DFT (r2SCAN) run on tetragonal LaThN₂ (I4₁/amd) finished: formation energy per atom = -1.67 eV per atom
DFT (r2SCAN) run on orthorhombic HfTiZnN (Cmcm) finished: formation energy per atom = -1.18 eV per atom